Computed values

Formula & System & Theory & Remark & Result \\
\hline
Mo substituting for Al at the Σ5 (210)[001] symmetric tilt grain boundary in RuAl with the CsCl structure & 1.19 nm² per solute atom & DFT-r2SCAN & not checked against measurements; the host has moments that may be an artifact & effect of solute on work of separation, per solute atom, Rice-Wang (positive = cohesion-enhancing, negative = embrittling), ground-state solute site on either fracture surface 0.19 eV; change in ideal work of separation per area, solute in its most stable free-surface site on either side 0.03 J/m²; E(solute at its most stable site on either fracture surface) − E(solute substituted in bulk RuAl) 0.18 eV \\
Ar at the Σ3 (110) twist grain boundary in bcc Mo & one solute atom per 0.84 nm² & DFT-r2SCAN & only its sign was checked against measurements & effect of solute on work of separation, per solute atom, Rice-Wang (positive = cohesion-enhancing, negative = embrittling), ground-state solute site on either fracture surface -7.90 eV; change in ideal work of separation per area, solute in its most stable free-surface site on either side -1.50 J/m² \\
Al-segregated Rh(111)/Ti(0001) coincidence interface & 1.00 nm² of interface per solute atom, supercell with 16:13 surface cells, rotation angle 13.9°, in-plane strains in Ti of 1.6% and 1.6% & RPBE & the same calculation in r2SCAN missed its lab check; an idealized interface, with no sites tried inside the Ti; the conductor would break within itself first & solute-induced change in the work of separation per solute atom in the Rice-Wang model, solute on the Ti side after fracture (negative = embrittling) 1.97 eV \\
P at the Σ3 (112)[1-10] symmetric tilt grain boundary in bcc W & one solute atom per 0.74 nm² & DFT-PBEsol & only its sign in r2SCAN was checked against measurements & effect of solute on work of separation, per solute atom, Rice-Wang (positive = cohesion-enhancing, negative = embrittling), without solute rearrangement to other surface sites -2.59 eV \\
Sn at the coherent Ir(111)/Ru(0001) interface & 0.77 nm² of interface per solute atom, supercell with 1:1 surface cells, rotation angle 0°, in-plane strains in Ru of 0.5% and 0.5% & DFT-r2SCAN & this method missed its lab check; an idealized interface, with no sites tried inside the Ru; the conductor would break within itself first & solute-induced change in the work of separation per solute atom in the Rice-Wang model, solute on the Ir side after fracture (negative = embrittling) -2.07 eV; change in work of separation per unit area (solute on the Ir fracture surface) -0.43 J/m² \\
Mg→Ir substitution (Mg in place of Ir) at the Σ3 (111)[1$\bar{1}$0] symmetric tilt GB in CsCl-structure IrAl & 0.62 nm² per solute atom & RPBE & not checked against measurements; the fracture surfaces are metastable & effect of solute on work of separation, per solute atom, Rice-Wang (positive = cohesion-enhancing, negative = embrittling), ground-state solute site on either fracture surface -1.68 eV \\
Ti at the coincidence boundary between Rh (111) and TiN (001) & solute coverage 1 atom per 1.00 nm², 16:11 coincidence cell, 4.3° rotation, TiN strained 2.4% and -0.8% & RPBE & the same calculation in r2SCAN missed its lab check; an idealized interface, with no sites tried inside the TiN & solute-induced change in the work of separation per solute atom in the Rice-Wang model, solute on the Rh side after fracture (negative = embrittling) -0.20 eV \\
Ru at the coincidence interface of Mo(110) with N-terminated wurtzite AlN(000-1) & one solute atom per 0.84 nm², matched at 6:5 surface cells, rotated by 19.5°, AlN strained by 1.4% and -0.6% & RPBE & the same calculation in r2SCAN missed its lab check; an idealized interface, with no sites tried inside the AlN; includes a transfer of charge that parted faces wouldn't have & free-surface minus interface segregation energy per solute atom (Rice-Wang, negative = embrittling), with the solute on the AlN fracture surface 0.12 eV \\